| formula | symmetry | functional | result |
|---|---|---|---|
| ScZr₂Ni₃ | P4/mmm | r2SCAN meta-GGA | elastic constant (C11) 168 GPa; elastic constant (C12) 99.9 GPa; elastic constant (C13) 98.4 GPa; elastic constant (C33) 184 GPa; elastic constant (C44) 36.2 GPa; elastic constant (C66) 39.9 GPa |
| Ca2Pd5InAl2 | P4/mbm | r2SCAN meta-GGA | plasma frequency 4.06 eV; rms Fermi velocity 5.57 ×10⁵ m/s; resistivity times mean free path 18.4 ×10⁻¹⁶ Ω m²; lowest plasma frequency 3.84 eV; highest plasma frequency 4.48 eV; resistivity times mean free path along best axis 16.2 ×10⁻¹⁶ Ω m² |
| BaMgIn2Ga | I-4m2 | r2SCAN meta-GGA | bulk modulus 40 GPa |
| Y2Rh3Sb | P63/mmc | r2SCAN meta-GGA | absorption of a small sphere in water (400 to 700 nm) 14 μm²/μm³; absorption of a small sphere in water (700 to 1350 nm) 4.5 μm²/μm³ |